Calculated properties

When Hf$_{0.5}$Zr$_{0.5}$O$_{2}$ in the monoclinic P21/c phase, Sc substituting on 3.12% of cation sites and H on 1.56% of anion sites (no applied stress, one SQS realization with cell contents Zr$_{16}$Hf$_{15}$ScO$_{63}$H) is calculated with r2SCAN+rVV10 (remark: not checked against measurements), the average high-frequency dielectric constant ε$_{∞}$ is 4.74. We ran HSE06 ΔSCF on r2SCAN geometries on the complex formed by a B antisite on the N site and C substituting for N in h-BN (at the measured lattice, charge -1, atom: N with 3 B at 1.40 to 1.45 Å, 2.6 Å from the defect) (remark: such values missed their lab check) and found that its ΔE$_{B}$(N 1s) relative to the perfect crystal is -1.65 eV. When Ti(OiPr)4 adsorbed on hydroxylated β-Ga2O3(010), with 5.8 terminal OH and 5.8 bridging OH per nm² (non-dissociative adsorption, θ = 0.49 nm⁻²) is calculated with rev-vdW-DF2//r2SCAN+rVV10 (remark: not checked against measurements), the E$_{slab}$+ads − E$_{slab}$ − E$_{ads}$,free is -1.57 eV. When zinc at a Σ7 (321)[$\bar{1}$11] symmetrical tilt grain boundary in body-centered cubic molybdenum (substitutional at Mo site, 5.38 solute atoms/nm²) is calculated with LAK + Landauer transport (remark: the same calculation in r2SCAN missed its lab check on pure metals' clean boundaries; may not be converged), the Δγ$_{GB}$ (specific resistance change from the clean GB) is 0.456 fΩ m², the resistance-area product is 1.26 fΩ m², the mean electron reflectivity is 59.1 % and the conductance per area from the Landauer formula is 0.4696 ×10¹⁵ S/m². When the complex formed by a Si antisite on the Hf site and Ti substituting for Hf in zircon-type HfSiO$_{4}$ (charge -1, spin 1/2, about Cs symmetry, nucleus: Hf with 8 O at 2.13 to 2.33 Å, 3.47 Å from the atom with the most spin) is calculated with PBEsol on HSE06 geometries (remark: hardly checked against measurements for such a metal; the isotropic part lacks core polarization), the A$_{iso}$(¹⁷⁷Hf) is 16.4 MHz and the ¹⁷⁷Hf dipolar HFC A$_{dip}$ (A∥ = A$_{iso}$ + 2A_dip) is 0.55 MHz. We ran RPBE on titanium substituting for molybdenum at the (211) twin boundary in C11b MoSi$_{2}$ (A = 0.85 nm² per solute) (remark: not checked against measurements) and found that its segregation energy at the most stable site, relative to a substitutional site in bulk MoSi$_{2}$ (negative = favorable segregation) is -0.50 eV. When the reaction Rh(EtCp)(chd)* → Rh(cyclo[CH2CHCHCHCHCH])(EtCp)* + H* on Rh(111) precovered with 7.6 CO per nm² (1.57 nm² cell, chd: 1,3-cyclohexadiene) is calculated with r2SCAN+rVV10//rev-vdW-DF2 (remark: the same calculation in rev-vdW-DF2 missed its lab check on clean surfaces' barriers; any barrier to entering the layer is left out; the slab's lower magnetic state isn't used), the apparent activation energy relative to the gas-phase reactant is -1.74 eV. When the reaction SiH2I2* → SiHI2* + H* on Si-terminated NiSi2(111) precovered with 15.6 Ni per nm² (1.15 nm² cell) is calculated with r2SCAN+rVV10//rev-vdW-DF2 (remark: the same calculation in rev-vdW-DF2 missed its lab check on clean surfaces' barriers), the reverse activation energy relative to the separately adsorbed products is 0.18 eV and the apparent activation energy relative to the gas-phase reactant is -2.99 eV. When AlMe2(OiPr) adsorbed on fluorinated rutile TiO2(110), with 5.2 terminal F and 5.2 bridging F per nm² (coverage 0.87 per nm², reacted: split into AlC3H7O (on F and O) and C2H6 (unbound), 2 Al-C bonds opened and 1 C-C bond formed) is calculated with rev-vdW-DF2//r2SCAN+rVV10 (remark: not checked against measurements; electrons probably enter the slab's conduction band, so it's sensitive to the cell and method; depends on the slab's thickness; counts from the monomer, though the vapour can be largely dimers; the surface is metastable, as it has a lower form; other products may be lower), the E$_{ads}$ for reactive adsorption from the gas phase (negative if exothermic) is -4.32 eV. When gaseous iPrOH (name: isopropanol) is calculated with G0W0@ωB97X-D3(BJ)//ωB97X-D3(BJ), the binding energy of the occupied level numbered 7 from the HOMO, degenerate sets counted once is 15.4 eV, the binding energy of the occupied level numbered 8 from the HOMO, degenerate sets counted once is 15.9 eV, the binding energy of the occupied level numbered 9 from the HOMO, degenerate sets counted once is 17.6 eV and the binding energy of the occupied level numbered 10 from the HOMO, degenerate sets counted once is 19.8 eV. When an O atom (bonded to 2 Ga and 1 Zn at 1.81 to 2.01 Å) in a-In–Ga–Zn–O with cation ratio In:Ga:Zn = 1:4:1 (quenched structure 3, no defects) is calculated with HSE06 on r2SCAN geometries (remark: such values missed their lab check; a learned potential made the glass), the ¹⁷O quadrupole coupling constant (C_Q) is 5.34 MHz. We ran r2SCAN on an interstitial O2 molecule in amorphous Ga-Zn oxide (Ga:Zn = 1:1) (mean over sites beside voids) (remark: a learned potential made the glass; not checked against measurements, and a related check on crystals missed) and found that its effective correlation energy U_eff is 0.05 eV. When the reaction NH2* + HCOOH → O2CH* + NH3 (surface group's replacement) on GaN(10$\bar{1}$0) slab whose top Ga atoms each carry one NH$_{2}$ and whose top N atoms each carry one H (lateral cell size 0.99 nm²) is calculated with r2SCAN+rVV10 (remark: not checked against measurements; a barrierless path may exist; a higher saddle may lie on the way; the saddle covers only a later part of the step), the E$_{act}$, referenced to the start of the path is 0.89 eV and the E$_{TS}$ relative to the separated reactants is -0.45 eV. When the reaction SiH(NMe2)3 → SiH(NMe2)2* + NMe2* (dissociative adsorption) on bare β-Si3N4(0001) (lateral cell size 1.50 nm²) is calculated with rev-vdW-DF2//r2SCAN+rVV10 (remark: not checked against measurements), the ΔE$_{ads}$ of the pre-reaction complex (negative when bound) is -3.63 eV, the reaction energy ΔE (separated reactants → product) is -2.54 eV and the reaction energy referenced to the separated reactants, for the most favorable site found is -4.61 eV. When a Ga atom (bonded to 5 O; to 4 O without the defect; 3.44 Å from the defect) at an O vacancy (charge +2; the missing O was bonded to 2 In and 2 Zn; nearest metals Zn at 1.8 Å, Zn at 2.0 Å, In at 2.4 Å, In at 2.4 Å and Ga at 3.1 Å) in a-In–Ga–Zn–O with cation ratio In:Ga:Zn = 5:1:3 is calculated with r2SCAN (remark: such values missed their lab check; a learned potential made the glass; includes a lasting rearrangement of the glass), the ⁷¹Ga C_Q is 12.9 MHz and the asymmetry parameter η of the electric field gradient tensor is 0.21. When an As dangling bond (backed by two Ga) with added SH near the interface of Al2O3 on As-terminated GaAs(001) (0.7 Å inside the GaAs from interface 1, where its top As-terminated (001) surface meets Al$_{2}$O$_{3}$) is calculated with r2SCAN (remark: one site in one model; the site was built around H, so may be tight; a lower structure may be missing; the passivant doesn't stay bonded at the defect; the defect moves or rebonds away from this site; not checked against measurements), the passivation reaction energy (negative if exothermic) exchanging atoms with orthorhombic S8 and H2 molecules (Fermi level at mid-gap of GaAs) is -0.86 eV and the passivation ΔE (exothermic negative) for reaction with H$_{2}$S giving off 1/2 H$_{2}$, Fermi level at gap center of GaAs is -0.58 eV. We ran HSE06 on a Si vacancy near the interface of Al2O3 on 4H-SiC(0001) (4.0 Å into the 4H-SiC from interface 2, the C face, (000-1), of 4H-SiC against Al2O3, at a site bonded to 4 C) (remark: one site in one model; involves a charge that breaks a bond of the interface's own; a broken-symmetry spin state) and found that its net spin moment of the cell at charge -1 is 1 μ_B, its minimum C–C distance across the vacancy (q = -1) is 3.44 Å and its largest Hirshfeld-projected spin on any one atom, an C atom, charge state -1 is 0.58 μ_B. When the complex formed by F substituting for O and Hf substituting for Al in theta-Al$_{2}$O$_{3}$ [No. 12] (charge -1, spin 1/2, on the O site with 3 Al at a mean 1.83 Å and the Al site with 6 O at a mean 1.93 Å, about C1 symmetry, nucleus: Hf with 5 O at 2.07 to 2.38 Å and 1 F at 2.20 Å, part of the defect and with the most spin) is calculated with r2SCAN on HSE06 geometries, the net spin within the atom's Voronoi cell is 0.432 electrons. We ran rev-vdW-DF2 on HCO adsorbed on an Ir(111) slab already carrying 2.5 Me-amd per nm² (1.61 nm² cell, Me-amd: N,N'-dimethylacetamidinate) (remark: this method missed its lab check on clean surfaces) and found that its energy of formation from CH$_{4}$(g), H$_{2}$O(g) and H$_{2}$(g) is 1.15 eV. When a Hf atom (bonded to 6 O at 1.96 to 2.41 Å; 2.1 Å from the defect's centre; 5.2 Å into the amorphous HfO2 from the other interface) at an O vacancy (charge 0; 5.5 Å into the amorphous HfO2 from the interface) in a stack of amorphous HfO2 on amorphous In3GaZn2O8 is calculated with HSE06 ΔSCF (remark: atoms' shifts narrowly missed their lab check; one small model of the interface; the frozen core made Hf's shifts 21% too large in test molecules), the Hf 4f binding energy shift relative to the average inside the defect-free amorphous HfO$_{2}$ is -1.13 eV. When an O vacancy with added N near the interface of amorphous ZrO2 on amorphous SiO2 (0.3 Å into the amorphous ZrO2 from interface 1) is calculated with HSE06 (remark: one site in one model; the defect moves or rebonds away from this site), the net spin moment of the cell at charge +2 is 1 μ_B, the d$_{min}$ of the N atom (bond to O, q = +2) is 1.364 Å, the IAO charge of the N atom, charge state +2 is -0.32 e and the largest Hirshfeld-projected spin on any one atom, an N atom, charge state +2 is 0.64 μ_B. We ran r2SCAN+rVV10 on a shorted capacitor of polar (Pca21) Hf0.5Zr0.5O2 (001) between Ti-ended TiN(111) electrodes (8 cation planes thick, ordered alloy, rock-salt TiN strained to fit the film, abrupt single-domain model, polarization counted from cubic fluorite, polarized from bottom to top, with one added O atom between cation planes 3 and 4 from the bottom, one per 79 Å², neutral cell, planes counted from the interface that the polarization points away from) (remark: not checked against measurements; the film became distorted at an interface) and found that its average cation Bader charge in cation layer 1 is 2.24 e, its average cation Bader charge in cation layer 2 is 2.66 e, its average cation Bader charge in cation layer 3 is 2.66 e, its average cation Bader charge in cation layer 4 is 2.67 e, its average cation Bader charge in cation layer 5 is 2.67 e and its average cation Bader charge in cation layer 6 is 2.66 e. We ran harmonic transition-state theory on RPBE//rev-vdW-DF2 on the reaction SiHCl$_{3}$* → SiHCl$_{2}$* + Cl* on Si-terminated NbSi$_{2}$(10$\bar{1}$2) precovered with 7.8 CH$_{3}$ per nm² (lateral cell area: 1.53 nm²) (remark: the surface itself rearranges; the barrier may be too high, as the path starts above the reactants' lowest state; the layer rearranges into a higher form than its reference, and a lower one may exist; may include a further rebuilding of the surface; the barrier may be too low, as DFT didn't follow the whole path) and found that its log₁₀(k_−1/s⁻¹), reverse step, per site with θ = 1 for each reacting adsorbate, T = 300 °C is -5.6. When I-doped ZnO (P63mc, 1.39% of O sites substituted, 5.9×10²⁰ cm⁻³) (periodic dopants in charge state q = 0, undoped lattice parameters from r2SCAN, w/o SOC) is calculated with r2SCAN (remark: not checked against measurements), the Fermi-surface band velocity as a fraction of the undoped band's, corrected for folding by the dopant superlattice is 1, the Bloch character of the unfolded band at the Fermi energy is 97 %, the I band character at E$_{F}$ is 0.9 % and the percentage contribution of the replaced atom to the undoped band at the Fermi level is 0.8 %.